Simulation summary

CaB2C6 (P6/mmm)
functional: r²SCAN
density: 2.16 g/cm³
energy above competing phases: 34 meV/atom
cohesive energy: 6.89 eV/atom
states at Fermi level: 0.04 per eV per atom

6H-silicon carbide (P63mc), substitutional Sc impurity at the Si site (ScSi)
functional: r²SCAN, against HSE06's band edges
defect's donor level, below the conduction-band bottom: 2.72 eV

LaBi3Se6 (P21/m)
functional: r²SCAN+rVV10
density: 7.38 g/cm³
energy above competing phases: 29 meV/atom
cohesive energy: 3.70 eV/atom

ThTiO4 (I41/a)
functional: r²SCAN+rVV10
net moment: 0.0 μB/atom

HfTaC2 (R-3m)
functional: r²SCAN
energy of formation: -0.9 eV/atom

chalcopyrite zinc tin arsenide
functional: HSE06
calculated band gap: 0.7 eV
measured: band gap 0.73 eV

Ca3Bi2Te6 (R-3m), compare: mixture
functional: RPBE against the same mixture relaxed again
energy in RPBE above the mixture of its competing phases: 13 meV per atom

Nb2Fe3Ir (P63/mmc), no spin
functional: r²SCAN
density: 11.38 g/cm³
cohesive energy: 5.65 eV/atom
states at Fermi level: 1.097 per eV per atom

ordered ZnSnSb1.5P0.5 (C2)
functional: r²SCAN
net moment: 0.0 μB/atom

Mn10Si3Sb3 (P-62m), (10-12) surface
functional: r²SCAN
surface energy: 0.7 J/m2

Sc10Ga3Sb3 (P-62m), (0001) surface
functional: r²SCAN+rVV10
surface energy: 1.2 J/m2

FeW7(P2O7)8 (P-1)
functional: r²SCAN+U
volume: 13 Å³/atom

Rh2GaAl (Fm-3m)
functional: r²SCAN
density: 9.41 g/cm³
energy above competing phases: 2 meV/atom
cohesive energy: 5.27 eV/atom
states at Fermi level: 0.25 per eV per atom

FeIr5 (Cmmm)
functional: r²SCAN
bulk modulus: 327 GPa

RaRuO3 (Pm-3m)
functional: r²SCAN
largest atomic moment: 1.31 μB
magnetisation: 0.40 T
size of the spin polarisation at Fermi level: 52 %
lead of parallel spins over the best other order: 22 meV per magnetic atom

Ag6(TeO6)(O2) (R-3)
functional: r²SCAN
net moment: 0.0 μB/atom

LiGeON (Pca21)
functional: r²SCAN+rVV10
energy of formation: -1.4 eV/atom

LaAu4Zn6 (P-6m2), (11-21)-oriented surface
functional: r²SCAN
work function: 4.1 eV

CaGe4O9 (C2), neutral O vacancy
functional: HSE06
change of the net moment by a vacancy: 0.00 μB

AgCuAl2Se4 (I-42m)
functional: r²SCAN
net moment: 0.0 μB/atom

B20 MnSi (P213), (100) surface
functional: BEEF-vdW, on RPBE's structures
adsorption energy of H by BEEF-vdW: -0.11 eV
adsorption energy of CH3 by BEEF-vdW: 0.32 eV
adsorption energy of H less that of CH3 by BEEF-vdW: -0.43 eV

NdBiO2Cl2 (P4/nmm)
functional: r²SCAN+rVV10
density: 6.86 g/cm³
energy above competing phases: 25 meV/atom

calcium fluorosilicate (CaSiF6) (R-3), neutral Si vacancy (VSi), Si-rich
functional: r²SCAN+rVV10
defect formation energy: 19.4 eV

BaLaMgRuO6 (R3)
functional: r²SCAN
largest atomic moment: 1.53 μB
magnetisation: 0.00 T
lead of parallel spins over the best other order: -32 meV per magnetic atom

Rb2HgSnTe4 (I-42m)
functional: HSE06
calculated least direct gap: 1.78 eV
calculated band gap with spin-orbit coupling: 1.15 eV
density: 5.49 g/cm³
energy above competing phases: -6 meV/atom

Sn3As2Te2S4 (R-3m)
functional: r²SCAN+rVV10
volume: 25 Å³/atom

strontium digallide (SrGa2) (P6/mmm), (11-22)-oriented surface
functional: r²SCAN+rVV10
work function: 3.5 eV

ZnHf(BO3)2 (R-3)
functional: r²SCAN+rVV10
volume: 10 Å³/atom

Ta6Al7 (R-3m), interstitial H
functional: r²SCAN
binding energy of one added H atom: 0.04 eV
volume that one added H atom takes up: 2.7 Å³
change of the cell's net moment with one H atom added: 0.00 μB

MgCd2Se3 (Cmc21)
functional: r²SCAN
density: 4.81 g/cm³
energy above competing phases: 1 meV/atom
cohesive energy: 2.91 eV/atom

Li3Mg2Hg (Amm2)
functional: r²SCAN+rVV10
bulk modulus: 33 GPa

Mn2NbS6 (C2/m)
functional: r²SCAN
density: 3.68 g/cm³
energy above competing phases: 71 meV/atom
cohesive energy: 4.26 eV/atom
states at Fermi level: 0.35 per eV per atom